Simulation summary

Formula & Method & Remark & Result \\
\hline
a single Mn adatom at an A step (with a square microfacet) of Ru(0001) & DFT (PBEsol) & the same calculation in r2SCAN+rVV10 missed its lab check on barriers & Ed on the upper terrace (hop mechanism) 0.186 eV; activation energy for adatom hopping along the foot of the step 0.577 eV; energy barrier for an adatom at the upper step edge to hop down to the lower terrace 0.509 eV; Ehrlich–Schwöbel barrier via hopping (saddle-point energy at the step minus that on the terrace) 0.533 eV; step-down diffusion barrier via atomic exchange, relative to the upper-edge site 0.663 eV; saddle-point energy for step descent by exchange relative to the terrace-diffusion saddle point 0.688 eV \\
one Pd adatom at the A step of Cu(111), the step with a square microfacet & DFT (PBEsol) & the same calculation in r2SCAN+rVV10 missed its lab check on barriers & Ed on the upper terrace (hop mechanism) 0.062 eV; activation energy for adatom hopping along the foot of the step 0.399 eV; energy barrier for an adatom at the upper step edge to hop down to the lower terrace 0.844 eV; Ehrlich–Schwöbel barrier via hopping (saddle-point energy at the step minus that on the terrace) 0.749 eV; step-down diffusion barrier via atomic exchange, relative to the upper-edge site 0.282 eV; saddle-point energy for step descent by exchange relative to the terrace-diffusion saddle point 0.187 eV \\
one Nb adatom at the A step of Pd(111), the step with a square microfacet & DFT (PBEsol) & the same calculation in r2SCAN+rVV10 missed its lab check on barriers; the adatom is metastable, as it's lower once it enters or rearranges the surface & Ed on the upper terrace (hop mechanism) 0.073 eV; activation energy for adatom hopping along the foot of the step 0.808 eV; energy barrier for an adatom at the upper step edge to hop down to the lower terrace 1.612 eV; Ehrlich–Schwöbel barrier via hopping (saddle-point energy at the step minus that on the terrace) 1.539 eV; step-down diffusion barrier via atomic exchange, relative to the upper-edge site 0.264 eV; saddle-point energy for step descent by exchange relative to the terrace-diffusion saddle point 0.191 eV \\
one Ti adatom at the A step of Ir(111), the step with a square microfacet & DFT (PBEsol) & the same calculation in r2SCAN+rVV10 missed its lab check on barriers & Ed on the upper terrace (hop mechanism) 0.422 eV; activation energy for adatom hopping along the foot of the step 0.726 eV; step-down diffusion barrier via atomic exchange, relative to the upper-edge site 0.913 eV; saddle-point energy for step descent by exchange relative to the terrace-diffusion saddle point 0.614 eV \\